DFT results

| crystal | space group | method | result |
|---|---|---|---|
| Ca3Zn(SeO3)4 | I41/a | DFT (r2SCAN) | me* (DOS) 2.2 mₑ; NC (300 K) 8.5e+19 cm⁻³; energy separation to the next conduction band 0.04 eV; mh 4.8 mₑ; density-of-states mass md* for holes 6.0 mₑ; effective density of states in the valence band at room temperature 3.7e+20 cm⁻³ |
| magnesium vanadium oxide (MgV4O8) | C2 | r2SCAN+U | me* (DOS) 5.7 mₑ; NC (300 K) 3.4e+20 cm⁻³; energy distance to the next-lowest conduction band with the same spin orientation 0.02 eV; mh 27 mₑ; density-of-states mass md* for holes 20 mₑ; effective density of states in the valence band at room temperature 2.2e+21 cm⁻³ |
| potassium manganese fluoride (K6MnF8) | Fm-3m | r2SCAN+U | me* (DOS) 0.39 mₑ; NC (300 K) 6.1e+18 cm⁻³; energy distance to the next-lowest conduction band with the same spin orientation 2.67 eV; absolute energy difference between the majority- and minority-spin conduction band edges 0.16 eV; density-of-states mass md* for holes 24 mₑ; effective density of states in the valence band at room temperature 3e+21 cm⁻³ |
| PuH2Cl | R-3m | r2SCAN+rVV10 | me* (DOS) 34 mₑ; NC (300 K) 4.9e+21 cm⁻³; energy distance to the next-lowest conduction band with the same spin orientation 0.01 eV; mh 9.5 mₑ; density-of-states mass md* for holes 15 mₑ; effective density of states in the valence band at room temperature 1.4e+21 cm⁻³ |
| thallium copper vanadium oxide (TlCu5V3O13) | P-1 | DFT (r2SCAN) | me* (DOS) 9.9 mₑ; NC (300 K) 7.8e+20 cm⁻³; energy distance to the next-lowest conduction band with the same spin orientation 0.04 eV; mh 15 mₑ; density-of-states mass md* for holes 8.0 mₑ; effective density of states in the valence band at room temperature 5.7e+20 cm⁻³ |
| Cs2(OH)At | P21/m | r2SCAN+rVV10 | me* (DOS) 0.33 mₑ; NC (300 K) 4.8e+18 cm⁻³; energy separation to the next conduction band 0.89 eV; mh 1.2 mₑ; density-of-states mass md* for holes 3.0 mₑ; effective density of states in the valence band at room temperature 1.3e+20 cm⁻³ |
| potassium barium uranium telluride (K3Ba2UTe6) | C2/m | r2SCAN+rVV10 | me* (DOS) 8.2 mₑ; NC (300 K) 5.9e+20 cm⁻³; energy distance to the next-lowest conduction band with the same spin orientation 0.00 eV; mh 1.9 mₑ; density-of-states mass md* for holes 3.6 mₑ; effective density of states in the valence band at room temperature 1.7e+20 cm⁻³ |
| Pm(SeO3)Cl | Pnma | DFT (r2SCAN) | me* (DOS) 12 mₑ; NC (300 K) 1.1e+21 cm⁻³; energy separation to the next conduction band 0.00 eV; mh 6.4 mₑ; density-of-states mass md* for holes 9.3 mₑ; effective density of states in the valence band at room temperature 7.1e+20 cm⁻³ |